Calculated properties

When Ru substituting for Al at the Σ9 (221)[1-10] symmetric tilt grain boundary in CsCl-type RuAl (substituting on the most open Al site, one antisite atom per 0.80 nm²) is calculated with r2SCAN (remark: not checked against measurements), the ΔE$_{seg}$ from a substitutional site in bulk RuAl (negative = attractive) is -0.17 eV.